Calculated properties

## Mg2AsTe2 (space group #194)
PET-MAD-S 1.6 (machine-learned potential) results
atomic volume: 25.5 Å³/atom